Within rigid-ion Morse (force field), the (010) surface of Al2O3 (C2/c) (8.6 Å film) is found to have a surface formation energy of 2.31 J/m^2. Measurements on Al2O3 (phase not stated) find a mean surface energy of 0.905 J/m² (polycrystal). a Sb₂Sr₂Te(101) slab (I4/mmm) (12.5 Å film) was studied in PBEsol, where its surface formation energy equals 0.44 J/m^2. an Au₂Pd₃Sn₂(001) slab (C2/m) (19.6 Å film) was studied in PBEsol, where its surface formation energy equals 1.03 J/m^2. Within MACE-MPA-0 (machine-learned potential), the (100) surface of Fe5O8 (C2/m) (4.8 Å film) is found to have a surface formation energy of 0.76 J/m^2. The (110) surface of fergusonite LuNbO4 (C2/c) (4.7 Å film) was studied in HSE06, where its surface formation energy equals 1.00 J/m^2. Within GAM, a Co₃FeNi₈(101̄0) slab (P3̄1m) (3.7 Å film) (remark: doubtful: it includes the strain energy of another functional's geometry) is found to have a surface formation energy of 2.48 J/m^2. Within SevenNet-0 (machine-learned potential), a Ni₂SbSn(001) slab (Pmmn) (13.5 Å film) is found to have a surface formation energy of 0.77 J/m^2. Within r2SCAN, a GaZr₂(112̄0) slab (P6₃/mmc) (9.6 Å film) is found to have a surface formation energy of 1.70 J/m^2. Within r2SCAN, an Au₃Ni₂PdSn₆(101̄0) slab (P3̄m1) (3.6 Å film) is found to have a surface formation energy of 0.81 J/m^2. Within LDA, a Ni₃Ru₄(001) slab (C2/m) (15.2 Å film) (remark: doubtful: it includes the strain energy of another functional's geometry) is found to have a surface formation energy of 3.26 J/m^2. Within r2SCAN, a Fr₂I₆Th(101̄0) slab (P3̄m1) (14.5 Å film) is found to have a surface formation energy of 0.08 J/m^2. an InSe₃Sn(001) slab (P1̄) (14.4 Å film) was studied in r2SCAN (remark: doubtful: it includes the strain energy of another functional's geometry), where its surface formation energy equals 0.34 J/m^2. Within BEEF-vdW, the (110) surface of SrAuBi (F-43m) (5.0 Å film) (remark: doubtful: it includes the strain energy of another functional's geometry) is found to have a surface formation energy of 0.52 J/m^2. a PdTa₅W₄(101) slab (P4/mmm) (12.7 Å film) was studied in HSE06 (remark: doubtful: it includes the strain energy of another functional's geometry), where its surface formation energy equals 3.37 J/m^2. Within PET-OMat-S (machine-learned potential), a MnPRh(001) slab (Pnma) (7.0 Å film) is found to have a surface formation energy of 1.48 J/m^2. Within PET-OMat-S (machine-learned potential), a NiTi₄Zn(110) slab (P4/mmm) (4.2 Å film) is found to have a surface formation energy of 1.69 J/m^2. a SeTeY₂(110) slab (P4mm) (14.5 Å film) was studied in HSE06 (remark: doubtful: it includes the strain energy of another functional's geometry), where its surface formation energy equals 0.35 J/m^2. The (010) surface of FeN2 (Pnnm) (9.1 Å film) was studied in LDA (remark: doubtful: it includes the strain energy of another functional's geometry), where its surface formation energy equals 1.52 J/m^2. Within MS2, a NiAs-type magnesium selenide(112̄0) slab (11.5 Å film) (remark: doubtful: it includes the strain energy of another functional's geometry) is found to have a surface formation energy of 0.65 J/m^2. Within PBEsol, an AuSb(001) slab (Pnma) (11.2 Å film) is found to have a surface formation energy of 0.52 J/m^2. The (11-20) surface of Pb4SnS4Te (R3m) (4.2 Å film) was studied in PBEsol, where its surface formation energy equals 0.25 J/m^2. The (110) surface of La2Ni (C2/m) (10.5 Å film) was studied in r2SCAN, where its surface formation energy equals 0.78 J/m^2. Within mBEEF, the (11-20) surface of Li6AsSb (P-6m2) (11.2 Å film) (remark: doubtful: it includes the strain energy of another functional's geometry) is found to have a surface formation energy of 0.57 J/m^2. Within r2SCAN, a Co₄NiPt₃(010) slab (Immm) (9.3 Å film) is found to have a surface formation energy of 2.28 J/m^2.